According to hybrid DFT (HSE06), interstitial O in non-crystalline In-Ga oxide of metal ratio In:Ga = 1:5 (at a site where it rests at charge 0 as a peroxide ion, with O bonded to Ga at 1.86 Å, Ga at 2.35 Å, and O bonded to Ga at 2.04 Å, Ga at 2.19 Å, In at 2.32 Å, Fermi level at the conduction band minimum, against ½O2) (remark: a learned potential made the glass; not checked against measurements, and a related check on crystals missed; a single hole may be bound too weakly; one site in one model; includes a lasting rearrangement of the glass) has an E_form, charge state -1 of -0.08 eV.

At the r²SCAN+rVV10//rev-vdW-DF2 level, SiHI2 on Si-terminated tetragonal MoSi2(112) in the presence of preadsorbed bromine (6.5 × 10¹⁴ atoms/cm²) (1.24 nm² cell) (remark: the same calculation in rev-vdW-DF2 missed its lab check on clean surfaces; the surface itself rearranges; the layer rearranges into a higher form than its reference, and a lower one may exist; the layer has a lower arrangement that the search missed) shows an energy of formation from HI(g), SiH4(g) and H2(g) of -1.64 eV.

At the hybrid DFT (HSE06) level, a vacancy on the Ga site near the interface of SiO2 on both polar surfaces of Al0.25Ga0.75N (5.8 Å into the Al0.25Ga0.75N from interface 1, the metal face, (0001), of Al0.25Ga0.75N against SiO2, at a site bonded to 4 N, Fermi level at the VBM of Al0.25Ga0.75N, against α-Ga) (remark: one site in one model; the defect moves or rebonds away from this site; not converged with the cell's size; an unsure charge correction; a hybrid's energy for a metal is a doubtful reference; not checked against measurements) shows an E_form(q = +4) of 4.51 eV.

At the r²SCAN+rVV10//rev-vdW-DF2 level, COH adsorbed on the Al-terminated Ni2Al3(10-11) surface (remark: the same calculation in rev-vdW-DF2 missed its lab check) shows an energy of formation from CH4(g), H2O(g) and H2(g) of 1.65 eV.